{"formula": "WC-type NbN", "sg": "P-6m2", "case": "(11-20) surface, 14.8 Å film", "xc": "RPBE", "electronic density of states near the Fermi level (within about 0.2 eV) [states/eV per atom]": 0.352}
{"formula": "NaAlGe", "sg": "P4/nmm, tetragonal", "case": "(100) facet, d_slab = 10.5 Å", "xc": "GGA-PBEsol", "electronic density of states near the Fermi level (within about 0.2 eV) [states/eV per atom]": 0.183}
{"formula": "ZrNbN2", "sg": "P-6m2, hexagonal", "case": "(11-20) facet, d_slab = 4.6 Å", "xc": "GGA-PBE", "electronic density of states near the Fermi level (within about 0.2 eV) [states/eV per atom]": 0.777}
{"formula": "Ta2WMo2", "sg": "Fmmm, orthorhombic", "case": "(010) facet, d_slab = 9.1 Å", "xc": "r²SCAN", "electronic density of states near the Fermi level (within about 0.2 eV) [states/eV per atom]": 0.717}
{"formula": "Ge2Al2S5", "sg": "P-3m1", "case": "sheet, 2 layers", "xc": "rev-vdW-DF2", "remark": "doubtful: the average over energy may be far from the value at the Fermi level itself, and can even change the other way", "electronic density of states near the Fermi level (within about 0.2 eV) [states/eV per atom]": 0.034}
{"formula": "AuCu3", "sg": "R-3m, rhombohedral", "case": "(11-20) facet, d_slab = 6.7 Å", "xc": "GGA-PBEsol", "remark": "doubtful: the k-mesh, or the interpolation on it, may be too coarse", "electronic density of states near the Fermi level (within about 0.2 eV) [states/eV per atom]": 0.291}
{"formula": "NiSi", "sg": "Pmmn, orthorhombic", "xc": "vdW-DF-C09", "electronic density of states near the Fermi level (within about 0.2 eV) [states/eV per atom]": 0.273, "Fermi velocity averaged over the Fermi surface [10⁵ m/s]": 5.890}
{"formula": "TiNbAlC", "sg": "P-6m2", "case": "(11-20) surface, 7.6 Å film", "xc": "r²SCAN", "electronic density of states near the Fermi level (within about 0.2 eV) [states/eV per atom]": 0.540}
{"formula": "VGeO4", "sg": "Cmmm", "case": "(010) surface, 12.9 Å film", "xc": "GGA-PBEsol", "electronic density of states near the Fermi level (within about 0.2 eV) [states/eV per atom]": 0.386, "spin polarization near EF [%]": 92.78, "largest on-site spin moment [μB]": 1.054}
{"formula": "In2Sb2Se3Te3", "sg": "Cm, monoclinic", "case": "ultrathin sheet, 2 monolayers", "xc": "LDA", "remark": "doubtful", "electronic density of states near the Fermi level (within about 0.2 eV) [states/eV per atom]": 0.063}
{"formula": "Th2CoN3", "sg": "Immm", "xc": "GGA-PBEsol", "electronic density of states near the Fermi level (within about 0.2 eV) [states/eV per atom]": 0.445}
{"formula": "TiVO4", "sg": "Cmmm", "xc": "GGA-PBE", "electronic density of states near the Fermi level (within about 0.2 eV) [states/eV per atom]": 0.465, "spin polarization near EF [%]": 99.72, "largest on-site spin moment [μB]": 0.934}